{"compound": "bare TiN(100)", "system": "reaction MoOCl4 → MoOCl3* + Cl* at a full inhibitor layer of ethanol (bound by EtOH → C2H5O* + ½ H2; 6.7 per nm²), 1.78 nm² cell", "method": "r²SCAN+rVV10", "partial charge of the reacting Ti atom at the transition state from Bader analysis [e]": 1.94, "partial charge of the reacting Mo atom at the transition state from Bader analysis [e]": 2.13, "partial charge of the reacting Cl atom at the transition state from Bader analysis [e]": -0.72}
{"compound": "amorphous TiO2 with 4.1 OH per 100 Å² of surface", "system": "reaction HfI4 → HfI3* + I*, supercell area of 1.46 nm²", "method": "r²SCAN+rVV10", "remark": "one patch of a glass that a learned potential made", "partial charge of the reacting Ti atom at the transition state from Bader analysis [e]": 2.25, "partial charge of the reacting O atom at the transition state from Bader analysis [e]": -1.27, "partial charge of the reacting Hf atom at the transition state from Bader analysis [e]": 2.32, "partial charge of the reacting I atom at the transition state from Bader analysis [e]": -0.54}